Task: estimate the optPBE-vdW result for Hf₂TaMn₃ (R3̄m, no. 166).
Answer: net moment 0.35 μB per atom

Task: estimate the r²SCAN result for triiron boride (Pnma, no. 62) (-1% equibiaxial strain in (010)).
Answer: net moment 1.78 μB per atom